Calculated properties

CH3C(C)CHC(C)CH3 on Ru(0001)
functional: rev-vdW-DF2
smallest bond length between C of the adsorbate and Ru of the surface: 1.99 Å
length of the longest C-C bond within the adsorbed species: 1.51 Å